Calculated properties

Mg2Ir2Al [P4/mbm, tetragonal]; DFT-r2SCAN; states at Fermi level with spin-orbit coupling: 0.16 per eV per atom; cohesive energy with spin-orbit coupling: 4.53 eV/atom
Y4AlSb [F-43m, cubic]; DFT-r2SCAN; site moments (Al): 0.06 μB
NaIrH2Cl8 [C2/m, monoclinic]; r2SCAN+rVV10; nearest neighbours (H–Cl): 1.30 Å; nearest neighbours (Ir–Cl): 2.27 Å; nearest neighbours (Na–Cl): 2.76 Å
Cu10Zn2Sb4S13 [I-42m, tetragonal]; DFT-r2SCAN; nearest neighbours (Cu–S): 2.23 Å; nearest neighbours (Zn–S): 2.29 Å; nearest neighbours (Sb–S): 2.43 Å
Y3Bi5O12 [I-43m]; r2SCAN shifted to the HSE06 gap; refractive index at long wavelengths: 2.18; electronic permittivity: 4.73; refractive index at 589 nm: 2.26; Abbe number: 18; onset of direct absorption at 1 per μm: 3.89 eV; calculated onset above band gap: 0.00 eV
MnNi12In3 [P4/mmm, tetragonal]; DFT-r2SCAN; field gradient Vzz (Mn): -0.01 ×10²¹ V/m²
Sr2Rh3Pt [R-3m, rhombohedral]; DFT-r2SCAN; width of hyperbolic range: 0.00 eV; mean interband ε2 from 800 to 2500 nm: 48
BaSeO3 [R3c, rhombohedral]; DFT-r2SCAN; mean electron mass: 0.97 m_e